Computed values

crystal; symmetry; case; theory; remark; result
zinc-blende CdTe; F-43m, #216; Ge-for-Cd substitution (GeCd), energetically preferred configuration in each charge state; HSE06; not checked against measurements; "change in formation energy at a hydrostatic volume change of -1.5% (charge +2, Fermi level at the valence band top) 20 meV; change in formation energy at a hydrostatic volume change of +1.5% (charge +2, Fermi level at the valence band top) -22 meV; change in formation energy at -2% biaxial strain in the (001) plane (charge +2, Fermi level at the valence band top) 127 meV; change in formation energy at +2% biaxial strain in the (001) plane (charge +2, Fermi level at the valence band top) 159 meV; change in formation energy at -1% strain under uniaxial stress along [110] (charge +2, Fermi level at the valence band top) 84 meV; change in formation energy at +1% strain under uniaxial stress along [110] (charge +2, Fermi level at the valence band top) 42 meV"
non-crystalline In-Ga oxide of metal composition In:Ga = 3:1; -; "In atom (bonded to 6 O; 3.76 Å from the defect) at an O vacancy holding two H (charge +2; as one H on metal and a hydroxyl; the missing O was bonded to 4 In; nearest metals In at 2.2 Å, In at 2.2 Å, In at 2.2 Å, In at 2.7 Å and In at 3.8 Å)"; r2SCAN; "such values missed their lab check, which had only other elements; a learned potential made the glass"; "quadrupole coupling C_Q of ¹¹⁵In -364 MHz; field-gradient asymmetry η 0.48"
diamond(111), with one H on each top C atom, after replacing 18.3 H per nm² by F; -; removal of one surface atom as CF2(g), 0.88 nm² cell; HSE06//r2SCAN+rVV10; "not checked against measurements; an upper bound"; removal energy (at the easiest site found, with any ligands taken from the surface) 7.86 eV
bare Ru(0001); -; band of the Ru-C stretch of C bonded to O and Ru (2 modes per cell) at the reacting site after the step W(CO)5* → W(CO)4* + CO* (earlier: W(CO)6 dissociates at its bond to CO), 1.0 nm² cell; rev-vdW-DF2; the product may have lower forms; mean length of the stretching bonds 1.897 Å
molybdenite (MoS2); P63/mmc, #194; C-for-S substitution complexed with a N-for-S substitution (CS–NS), 2H polytype, at the measured lattice, charge -1, C3v symmetry, local vibrational mode: the 2nd highest of 4, shared by the defect's C and N; HSE06; -; harmonic wavenumber 795 cm-1
surface decomposition of CH3CH2CH2* to CH3CHCH2* + H* on the Al termination of NiAl(100); -; -; harmonic transition-state theory on optB88-vdW//rev-vdW-DF2; "the same calculation in rev-vdW-DF2 missed its lab check on barriers; the barrier may be too low, as DFT didn't follow the whole path"; "log10 of the forward rate constant in s⁻¹ (200 °C) 4.6; log10 of the forward rate constant in s⁻¹ (300 °C) 6.1; log10 of the forward rate constant in s⁻¹ (400 °C) 7.2; log10 of the backward rate constant in s⁻¹ (300 °C, per site at unit coverages) 1.7"
non-crystalline Ga-Zn oxide of metal composition Ga:Zn = 1:2; -; "Ga atom (neighbours O at 1.76, 1.77 and 1.79 Å; nearest metal Zn at 2.84 Å; 2.59 Å from the defect) at an O vacancy (charge +2; the missing O was bonded to 1 Ga and 2 Zn; nearest metals Zn at 1.7 Å, Ga at 2.6 Å, Zn at 3.1 Å, Zn at 3.2 Å and Ga at 3.3 Å)"; r2SCAN; "not checked against measurements; a learned potential made the glass; without the cell's charged background, about 0.2 eV higher per unit of positive charge; with the core hole its sign may differ"; "initial-state Ga 1s binding-energy shift (relative to its element's mean in the defect-free film) 0.70 eV; initial-state Ga 1s binding-energy shift (relative to the same atom without the defect) 1.18 eV"
[TeO2F2]2- (solvent: water); -; disphenoidal, singlet; ωB97M-V/SMD//B3LYP-D4 with 12 explicit outer waters; -; total intrinsic atomic orbital charge on the outer waters -0.59 e
the gas-phase dissociation CoCp(C2Me2)⁻ → Co(C2Me2) + Cp⁻; -; C2Me2: 2-butyne; ωB97M-V//ωB97X-D3(BJ); "not checked against measurements; a ground state's spin is unsure"; dissociation energy at 0 K 2.98 eV
(101)-oriented α-cristobalite SiO2 with 2.4 O–TMS and 2.4 OH surface groups per 100 Å²; -; "band of the rock of CH3 bonded to Si (mixed with the antisymmetric Si-C stretch of CH3 bonded to Si; the 3rd highest in wavenumber of 3 such; one mode per cell) at the reacting site after the step O-H* + HfCl4 → O-HfCl3* + HCl, lateral cell size 1.6 nm²"; PBEsol; "not checked against measurements; one of several forms of this termination; the product may have lower forms"; infrared intensity (per cell, field normal to the surface) 0.0 km/mol
Br adatoms on Al-terminated D023-ZrAl3(110); -; simulation cell of 1.47 nm² in the surface plane; rev-vdW-DF2; -; "work function (9.5 per nm²) 4.92 eV; mean Bader charge per adsorbate (9.5 per nm²) -0.74 e; work function (10.2 per nm²) 4.77 eV; mean Bader charge per adsorbate (10.2 per nm²) -0.75 e"
non-crystalline Ga-Zn oxide of metal composition Ga:Zn = 2:1; -; "O atom (of a hydroxyl; neighbours Ga at 1.90 Å (which has 4 O), Zn at 1.98 Å (4 O), Zn at 2.46 Å (3 O); H at 0.987 Å; 0.99 Å from the defect) at interstitial H (charge -1; as a hydroxyl; nearest metals Ga at 2.4 Å, Zn at 2.5 Å, Zn at 2.6 Å, Zn at 2.6 Å and Ga at 2.7 Å)"; HSE06 on r2SCAN geometries; "such values missed their lab check; a learned potential made the glass; metals trap two of the electrons; includes a lasting rearrangement of the glass"; "quadrupole coupling C_Q of ¹⁷O -5.48 MHz; field-gradient asymmetry η 0.71"
hexagonal GaN; -; Fe-for-Ga substitution complexed with a Sn-for-Ga substitution (FeGa–SnGa), charge 0, spin 2, about Cs symmetry, nucleus: Ga with 4 N at 1.91 to 1.98 Å, 3.27 Å from the atom with the most spin, mean of 2 alike; r2SCAN on HSE06 geometries; "the isotropic part lacks core polarization; in a test radical the isotropic part was over 25% off the all-electron value"; "isotropic ⁶⁹Ga hyperfine coupling a 7.46 MHz; axial ⁶⁹Ga hyperfine coupling b (A∥ = a + 2b) 0.66 MHz"
hydroxylated α-Al2O3(0001), with 15.3 bridging OH per nm²; -; "C atom (in C4H10AlO; bonded to 2 H, C and Al) of the adsorbed product of the step O-AlEt2* + H2O2 → O-AlEt(OEt)* + H2O (earlier: AlEt3 monomer binds at O-H and loses Et as C2H6), coverage 0.73 per nm²"; r2SCAN ΔSCF on r2SCAN+rVV10 geometries; "not checked against measurements; the product may have lower forms"; "core-level C 1s binding-energy shift (relative to C bonded to 2 H, C and Al in gaseous AlEt3) -1.66 eV; initial-state part of the C 1s shift (relative to C bonded to 2 H, C and Al in gaseous AlEt3) -0.93 eV; final-state (screening) part of the C 1s shift (relative to C bonded to 2 H, C and Al in gaseous AlEt3) -0.73 eV"
bixbyite In2O3; Ia-3; Te on O's site, net spin 0 μB at charge +2 and 1 μB at charge +1; HISS; "one charge is never the lowest (negative U); from an extrapolated curve; such barriers missed their lab check, and real ones can be far lower"; "classical capture barrier from the configuration-coordinate curves (electron capture at charge +2) 0.07 eV; Marcus capture barrier (electron capture at charge +2) 0.08 eV"
amorphous In-Zn oxide (In:Zn = 1:1); -; O atom (neighbours Zn at 1.97 Å (which has 4 O), In at 2.07 Å (6 O), Zn at 2.08 Å (4 O), In at 2.31 Å (6 O)), defect-free, quenched sample 5, 1 eV broadening, energy scale calibrated to ZnO's measured peak; LAK with a full core hole on r2SCAN geometries; "such values missed their lab check; a learned potential made the glass"; "onset of the O K-edge absorption (where the cross-section reaches 0.25 Mb) 531.64 eV; centroid of the O K-edge absorption (over 528 to 548 eV) 538.04 eV; peak energy of the O K-edge absorption (1st of 2 peaks) 534.4 eV; peak energy of the O K-edge absorption (2nd of 2 peaks) 536.9 eV"